{"compound": "silicon (space group Fd-3m) substitutionally doped with antimony to 3.9×10²⁰ atoms/cm³ (0.781 atomic percent)", "system": "periodic dopants in the neutral charge state, lattice vectors of the r2SCAN-relaxed undoped host, spin-orbit effects omitted", "method": "LAK on r²SCAN geometries", "remark": "the same calculation in HSE06 missed its lab check", "theoretical ΔEg on doping (host-like band edges) [eV]": -0.015}
{"compound": "an isolated pair of neutral Br and Rb atoms", "system": "lowest electronic state found, relative to the separate atoms", "method": "scalar-relativistic MP2", "remark": "not checked against measurements", "energy relative to the separated atoms at R = 2 Å [eV]": 2.600, "energy relative to the separated atoms at R = 2.2 Å [eV]": -0.917, "energy relative to the separated atoms at R = 2.4 Å [eV]": -2.745}
{"compound": "porous organosilicate glass (SiCOH) with two methyl groups to three Si (modelled as Si27C18O45H54)", "system": "reaction Si-CH3 + HF → Si-F + CH4 of one molecule with one Si-CH3 bond, at one 1.84 Å bond picked for a low transition state, with the attacked Si bonded to O at 1.62, O at 1.62, O at 1.63 and C at 1.84 Å, and the leaving C to H at 1.09, H at 1.10, H at 1.10 and Si at 1.84 Å at angles of 110°, 111° and 111° to the bond", "method": "PBE0-D3(BJ) on r²SCAN+rVV10 geometries", "remark": "the same calculation in r2SCAN+rVV10 missed its lab check on reaction energies; the glass is a bond-switching model", "reaction energy ΔE (from the isolated molecule and bare glass, byproduct released as gas, negative if favorable) [eV]": -1.41}
{"compound": "an isolated pair of neutral F and Ar atoms", "system": "lowest electronic state found, classical scattering by the repulsive part of the potential, by centre-of-mass energy", "method": "scalar-relativistic MP2", "remark": "not checked against measurements", "momentum-transfer cross section at 100 eV [Å²]": 2.16, "momentum-transfer cross section at 300 eV [Å²]": 1.26, "momentum-transfer cross section at 1000 eV [Å²]": 0.576, "momentum-transfer cross section at 3000 eV [Å²]": 0.228}
{"compound": "(benzene)(1,3-cyclohexadiene)ruthenium adsorbed on amorphous Si2N2O with 1.7 NH2, 3.4 OH and 3.4 NH per nm²", "system": "adsorbed as the whole molecule, 0.85 per square nanometre", "method": "r²SCAN+rVV10", "remark": "one small patch, and a learned potential made the glass; the surface is metastable, as it has a lower form", "surface deformation energy [eV]": 0.06, "adsorbate distortion energy [eV]": 0.02, "interaction energy of the deformed adsorbate and surface [eV]": -0.95, "non-local van der Waals contribution to the adsorption energy [eV]": -0.58}
{"compound": "Ir", "space_group": "Fm-3m", "system": "free-standing 1.11 nm thick (111) film, 5 atomic layers, with 7.8 N atoms/nm² adsorbed in an ordered layer on the top face", "method": "DFT (r2SCAN)", "remark": "the adsorbed layer is unstable against desorbing as molecules", "N height above the topmost atom of the film [Å]": 1.15, "smallest N adatom–Ir nearest-neighbour separation [Å]": 1.92}
{"compound": "gaseous AlCl2(dmae)", "system": "name: dichloro(2-dimethylaminoethoxo)aluminium", "method": "ωB97X-D3(BJ)", "E_ZPE [eV]": 4.122}
{"compound": "gas-phase ion-pair formation e⁻ + AlMe(iPr) → AlMe⁺ + iPr⁻ + e⁻", "method": "r²SCAN-D4//ωB97X-D3(BJ)", "remark": "not checked against measurements", "thermodynamic energy threshold E_thr at 0 K [eV]": 9.47}
{"compound": "clean TiN(100)", "system": "reaction PhNMe2 → C8H10N* + H* (by C-H scission, on the surface's metal atoms; PhNMe2 = N,N-dimethylaniline), simulation cell cross-section 1.16 nm²", "method": "RPBE//r²SCAN+rVV10", "remark": "not checked against measurements", "reaction energy before product desorption, relative to the separated reactants, with the surface annealed [eV]": 1.39}
{"compound": "β-Si3N4(0001) with 6.0 NH2 and 6.0 NH per nm²", "system": "band of the antisymmetric N-H stretch of NH2 bonded to Si (2 modes per cell) at the reacting site after the step N-MoF5* + NH3 → N-MoF4(NH2)* + HF (earlier: MoF6 binds at N-H and loses F as HF; one surface proton had also moved), 1.5 nm² cell", "method": "DFT (PBEsol)", "remark": "the product may have lower forms", "d_avg of the bonds involved in the stretching mode [Å]": 1.022}
{"compound": "monoclinic zirconium oxide", "space_group": "P2₁/c", "system": "point defect Zrᵢ, charge -1, spin 1/2, about C1 symmetry, nucleus: Zr with 6 O at 2.13 to 2.48 Å and 2 Zr at 2.63 to 2.67 Å, part of the defect, 2.67 Å from the atom with the most spin", "method": "r²SCAN on HSE06 geometries", "remark": "hardly checked against measurements for such a metal; the orbital term is left out, and may be large; the isotropic part lacks core polarization; in a test radical the isotropic part was over 25% off the all-electron value", "⁹¹Zr dipolar hyperfine term T (A∥ = a_iso + 2T) [MHz]": -25.6}
{"compound": "rearranged form of bare monoclinic HfO2(001), after replacing 5.7 O per nm² by 2 Br each", "system": "reaction O(surface) + Br2(g) → 2 Br(surface) + 1/2 O2(g), 1.05 nm² cell", "method": "RPBE//r²SCAN+rVV10", "remark": "not checked against measurements; a rebuilt layer, which a real surface needn't reach", "mean energy of reaction for building up this coverage from zero [eV]": 0.92}
{"compound": "amorphous indium zinc oxide with an atomic In:Zn ratio of 1:3", "system": "Zn atom (bonded to 5 O; to 4 O without the defect; 3.83 Å from the defect) at an O vacancy holding one H (charge -1; as H on metal; the missing O was bonded to 4 Zn; nearest metals Zn at 1.3 Å, Zn at 1.7 Å, Zn at 1.7 Å, Zn at 2.8 Å and In at 3.3 Å)", "method": "DFT (r2SCAN)", "remark": "such values missed their lab check; a learned potential made the glass; it may ionize in a larger cell; metals trap two of the electrons, and in HSE06 such forms are almost never as stable as charge +1; includes a lasting rearrangement of the glass", "QCC C_Q for Zn-67 [MHz]": -10.7, "asymmetry parameter η of the electric field gradient tensor": 0.08}
{"compound": "metallic rhodium (Rh)", "space_group": "Fm3̄m", "system": "unsupported (111) film with a thickness of 1.76 nm, made, 8 atomic layers thick, [12̄1] transport direction, T = 300 K", "method": "RPBE on rescaled r²SCAN geometries", "remark": "not checked against measurements; the relaxation wasn't fully converged; functionals differ widely on its moments", "ballistic conductance per unit width [G₀/nm]": 38.8, "ballistic Landauer conductance per cross-sectional area G/A [×10¹⁵ S/m²]": 1.69, "ballistic conductance per area normalized to the bulk value": 0.749, "fraction of bulk conductivity at the same constant scattering time": 0.630}
{"compound": "c-indium sesquioxide", "system": "point defect Ni_In, 1 × 10²⁰ cm⁻³ defects in the +1 charge state on S₆ indium sites, excluding phonon scattering by free carriers", "method": "PBEsol (partly with r²SCAN force constants) + T-matrix and Boltzmann transport", "remark": "the same calculation in r2SCAN missed its lab check on dopants that give free carriers; the defect's scattering is probably a little low; the change in the bonds probably reaches beyond the atoms calculated", "lattice thermal conductivity (LTC) at T = 200 K [W/m·K]": 19.5, "lattice thermal conductivity (LTC) at T = 400 K [W/m·K]": 8.71, "lattice thermal conductivity (LTC) at T = 600 K [W/m·K]": 5.87}
{"compound": "silicon (Si)", "system": "point defect Nbᵢ, μ_tot(q = +1) = 2 μB, μ_tot(q = 0) = 1 μB", "method": "r²SCAN + one-dimensional multiphonon theory with HSE06 coupling", "remark": "from an extrapolated curve; other routes probably dominate; such values missed their lab check badly, and real capture can be far faster", "direct multiphonon electron capture cross-section at 300 K, charge state +1 [cm²]": 2.2e-19, "hole capture cross-section σp at 300 K via direct multiphonon emission, defect charge q = 0 before capture [cm²]": 3.3e-18}
{"compound": "gaseous VOF2", "system": "name: difluorooxovanadium", "method": "ωB97M-V without VV10//ωB97X-D3(BJ)", "magnitude of the dipole moment [D]": 0.40}
{"compound": "a regular Zn-O bond near the interface of amorphous HfO2 on amorphous InGa3Zn2O8", "system": "0.3 Å into the amorphous HfO2 from interface 1, total charge 0, reaction: Zn-O + H2O → Zn-OH + H-O", "method": "DFT (r2SCAN)", "remark": "one path at one site in one model; not checked against measurements", "energy barrier from the initial state to the transition state [eV]": 1.09, "reverse reaction barrier [eV]": 0.74, "energy of reaction (final minus initial state) [eV]": 0.35}
{"compound": "AlCpCl2 adsorbed on Al/Ir-terminated IrAl(110)", "method": "detailed balance with unit sticking on optB88-vdW//rev-vdW-DF2", "remark": "the same calculation in rev-vdW-DF2 missed its lab check on binding energies", "log10 of the desorption rate constant in s⁻¹ at 200 °C": -11.3, "log10 of the desorption rate constant in s⁻¹ at 300 °C": -5.9, "log10 of the desorption rate constant in s⁻¹ at 400 °C": -2.2}
{"compound": "GaAs (F-43m) with Se on 3.12% of the As sites (6.9×10²⁰ cm⁻³)", "system": "periodic array of neutral dopants, at the undoped r2SCAN lattice, no spin-orbit coupling", "method": "DFT (r2SCAN)", "remark": "the same calculation in HSE06 missed its lab check", "theoretical Eg(charged) − Eg(neutral) for the undoped host with as many extra electrons in jellium [eV]": -0.004}
{"compound": "gold (Au)", "space_group": "Fm3̄m", "system": "point defect Ag_Au", "method": "DFT (r2SCAN)", "relaxation volume in a 216-site supercell [Å³]": -0.4, "shortest defect–Au distance [Å]": 2.91, "QTAIM charge of the Ag defect atom [e]": 0.30}
{"compound": "amorphous mixed oxide of indium, gallium and zinc in the atomic proportions 3:1:2", "system": "O atom (bonded to 2 In and 2 Zn; 2.59 Å from the defect) at interstitial H (charge -1; as a hydroxyl; nearest metals Zn at 2.3 Å, Zn at 2.5 Å, In at 2.8 Å, In at 2.8 Å and Zn at 2.9 Å)", "method": "HSE06 on r²SCAN geometries", "remark": "such values missed their lab check; a learned potential made the glass; it may ionize in a larger cell; metals trap two of the electrons, and in HSE06 such forms are almost never as stable as charge +1", "C_Q (e²qQ/h) of ¹⁷O [MHz]": 3.98}
{"compound": "α-cristobalite SiO₂(101) surface with 4.9 single silanol groups per nm²", "system": "C atom (in a molecule with no bond to the surface; bonded to H and 2 C; one of 5 alike) of intact adsorbed PhSH, adsorption density 0.61 nm⁻²", "method": "PBEsol ΔSCF on r²SCAN+rVV10 geometries", "remark": "its lab check passed, but had no case like this", "C 1s core ionization energy (relative to the vacuum level of the surface with no adsorbate, calibrated using one experimental peak) [eV]": 290.21}
{"compound": "Zn(C2H5)2 adsorbed on Mo(110)", "method": "r²SCAN+rVV10//rev-vdW-DF2", "remark": "the same calculation in rev-vdW-DF2 missed its lab check on binding energies; some starts fell apart, so it may be short-lived", "harmonic ΔG_ads at 200 °C, 10 Pa [eV]": -0.79, "harmonic ΔG_ads at 300 °C, 10 Pa [eV]": -0.53, "harmonic ΔG_ads at 400 °C, 10 Pa [eV]": -0.28}
{"compound": "N_O in low-density a-InGaZnO₄ (4.75 g/cm³)", "system": "3-fold O site, pre-defect bonds to In of 2.11/2.14/2.26 Å", "method": "DD-PBE0", "remark": "a learned potential made the glass; not checked against measurements, and a related check on crystals missed; a single hole may be bound too weakly; one site in one model", "(0/+) CTL below the CBM [eV]": 1.76, "(-/0) CTL below the CBM [eV]": 1.13, "(0/+) CTL above the VBM [eV]": 2.55, "(-/0) CTL above the VBM [eV]": 3.18}
{"compound": "reaction Ru(C2H5)Cp(CO)2* + H* → Ru(C2H5)(CO)2* + CpH* on Ru(0001)", "method": "r²SCAN+rVV10//rev-vdW-DF2", "remark": "this method puts whole depositions too far uphill", "reaction energy with each species adsorbed separately [eV]": -0.59}
{"compound": "V_N near the Si₄O₅N₂/Si(001) interface", "system": "3-coordinated site (all Si) in amorphous Si₄O₅N₂, 3.7 Å away from interface 2", "method": "hybrid DFT (HSE06)", "remark": "one site in one model; the defect moves or rebonds away from this site", "net spin polarization N↑ − N↓ in charge state +1 [μ_B]": 0.00, "shortest Si-Si distance across the vacancy in charge state +1 [Å]": 3.01}
{"compound": "tolbachite (cupric chloride)", "space_group": "C2/m", "lab value": "formation enthalpy = -220.1 kJ/mol (298 K)", "method": "rev-vdW-DF2", "remark": "not checked against measurements; open d shells are described poorly without a U", "ΔEf [eV per atom]": -0.64}
{"compound": "α-aluminium oxide", "system": "point defect F_O, charge 0, spin 1/2, about C2 symmetry, nucleus: F with 2 Al at 1.78 Å, part of the defect, 2.5 Å from the atom with the most spin", "method": "r²SCAN on HSE06 geometries", "remark": "this charge is never the stable one", "atomic spin population (Voronoi partitioning) [electrons]": 0.163}
{"compound": "amorphous indium zinc oxide with an atomic In:Zn ratio of 1:5", "system": "Zn atom (neighbours O at 1.92, 2.00 and 2.06 Å; H at 1.63 Å; nearest metal Zn at 2.58 Å; 1.63 Å from the defect) at an O vacancy holding one H (charge +1; as H on metal; the missing O was bonded to 4 Zn; nearest metals Zn at 1.9 Å, Zn at 2.0 Å, Zn at 2.0 Å, Zn at 2.8 Å and Zn at 3.1 Å)", "method": "LAK ΔSCF on r²SCAN geometries", "remark": "not checked against measurements; a learned potential made the glass; without the cell's charged background, about 0.2 eV higher per unit of positive charge", "ΔBE(Zn 2p) relative to the Zn mean in the defect-free film [eV]": 0.50}
{"compound": "reaction Co(PF3)* → Co* + PF3* on Co/Si-terminated CoSi(100) precovered with 15.4 Si per nm²", "system": "cell cross-section 1.17 nm^2", "method": "harmonic transition-state theory on RPBE//rev-vdW-DF2", "remark": "the surface itself rearranges; the layer rearranges into a higher form than its reference, and a lower one may exist; the barrier may be too high, as the path starts above the reactants' lowest state", "log10 of the rate constant of the forward reaction in s⁻¹ at 200 °C": -1.0, "log10 of the rate constant of the forward reaction in s⁻¹ at 300 °C": 1.5, "log10 of the rate constant of the forward reaction in s⁻¹ at 400 °C": 3.3, "log10 kb (s⁻¹ per site, unit coverages) at 300 °C": 9.9}
{"compound": "twin boundary on the (311) plane of β-Ga₂O₃", "method": "DFT (r2SCAN)", "remark": "not checked against measurements; a lower structure may exist", "work of separation W_sep to relaxed, clean crystal surfaces [J/m^2]": 1.78}